First-principles data

r2SCAN+rVV10 gives CsSr2YBr8 (space group P2/m) an average volume per atom of 38.2 Å^3/atom.
r2SCAN+rVV10 gives Bi3Pd4CaBa2 (space group P-4m2, No. 115) an average volume per atom of 26.1 Å^3/atom.
DFT (r2SCAN) gives AgCu4Pt (space group P-1, No. 2) an average volume per atom of 13.2 Å^3/atom.
DFT (r2SCAN) predicts that Pb2Rb2Si2O7 (space group P-3m1, No. 164) has an average volume per atom of 17.2 Å^3/atom.